Calculated properties

[r²SCAN on r²SCAN+rVV10 geometries] a free-standing (101) film of 6 cation layers cut from tetragonal (P42/nmc) HfO2, indexed on a 3.6 × 3.6 × 5.2 Å cell, with 2 H2O taken up on each face, doped with 2 N for O and 1 O vacancy per 45 Å² cell, dopants in the second cation layer at the face with the lower vacuum level before doping (remark: not checked against measurements; includes the doped film's leaving its phase; sensitive to the arrangement of H): doping-induced shift in the vacuum-level offset (high-E_vac side minus low-E_vac side, as assigned before doping) = 0.18 eV
[PBEsol on r²SCAN+rVV10 geometries] freestanding (111)-oriented Hf0.5Zr0.5O2 thin film 6 cation layers thick, cut from the ferroelectric orthorhombic Pca2_1 phase, polar axis c, Hf and Zr in alternate planes, with 1 × (OH⁻ added on the positive face and H⁺ added on the negative face), doped with 1 La for Hf and 1 interstitial H per 45 Å² cell, dopants in the outermost cation layer at the polarization's positive face (remark: not checked against measurements; sensitive to the arrangement of H): change in vacuum-level offset upon doping (positive-polarization face minus negative-polarization face) = -0.70 eV
[LDA on r²SCAN+rVV10 geometries] freestanding (111)-oriented Hf0.5Zr0.5O2 thin film 6 cation layers thick, cut from the ferroelectric orthorhombic Pca2_1 phase, polar axis c, Hf and Zr in alternate planes, with 1 × (OH⁻ added on the positive face and H⁺ added on the negative face), doped with 2 N for O and 1 O vacancy per 45 Å² cell, dopants in the outermost cation layer at the polarization's positive face (remark: not checked against measurements; includes a lasting rearrangement of the host; sensitive to the arrangement of H): change in vacuum-level offset upon doping (positive-polarization face minus negative-polarization face) = -0.31 eV
[PBEsol on r²SCAN+rVV10 geometries] a free-standing (111) film of 6 cation layers cut from polar orthorhombic (Pca21) ZrO2, polar axis c, with 1 × (OH⁻ added on the positive face and H⁺ added on the negative face), doped with 2 Al for Zr and 1 O vacancy per 46 Å² cell, dopants in the outermost cation layer at the polarization's positive face (remark: not checked against measurements; includes a lasting rearrangement of the host; sensitive to the arrangement of H): change in vacuum-level offset upon doping (positive-polarization face minus negative-polarization face) = 0.73 eV
[PBEsol on r²SCAN+rVV10 geometries] freestanding (010)-oriented HfO2 thin film 6 cation layers thick, cut from the ferroelectric orthorhombic Pca2_1 phase, polar axis c, 2×1 cell, bare, doped with 1 La for Hf and 1 interstitial H per 53 Å² cell, dopants in the middle layers (remark: not checked against measurements; its sign can depend on which middle layer the dopants took): doping-induced shift in the vacuum-level offset (high-E_vac side minus low-E_vac side, as assigned before doping) = -0.66 eV